DFT results

rev-vdW-DF2 predicts that N2H4 adsorbed on Mo(321) precovered with 1.8 acac per nm² (1.67 nm² cell, acac: acetylacetonate) (remark: this method missed its lab check on clean surfaces; the layer has a lower arrangement that the search missed) has an adsorbate binding energy (negative = attractive) of -1.76 eV. r²SCAN+rVV10//rev-vdW-DF2 predicts that CH₃NC(CH₃)NCH₂* on O-precovered Ru(10-15), 3.0 O nm⁻² (surface cell area 1.35 nm²) (remark: the same calculation in rev-vdW-DF2 missed its lab check on clean surfaces) has an adsorbate binding energy (negative = attractive) of -3.76 eV and an adsorption energy penalty vs. the clean surface (positive = weaker binding) of 0.37 eV. optB88-vdW//rev-vdW-DF2 gives CH₃ adsorbed on Ir(211) precovered with 1.6 hfac per nm² (1.82 nm² cell, hfac: hexafluoroacetylacetonate) (remark: the same calculation in rev-vdW-DF2 missed its lab check on clean surfaces) an adsorbate binding energy (negative = attractive) of -2.66 eV.